Simulation summary

reduced-density amorphous InGaZnO4 (ρ = 5.53 g cm⁻³), O atom (neighbours Ga at 1.82 Å (which has 4 O), Zn at 1.98 Å (5 O), In at 2.14 Å (4 O); 2.4 Å from the defect) at an O vacancy (charge 0; the missing O was bonded to 1 In and 2 Ga; nearest metals Ga at 1.6 Å, In at 1.7 Å, Ga at 2.5 Å, Zn at 3.0 Å and Ga at 3.5 Å)
functional: HSE06 on r²SCAN geometries
remark: such values missed their lab check; a learned potential made the glass
¹⁷O C_Q: 5.51 MHz
EFG asymmetry parameter η: 0.36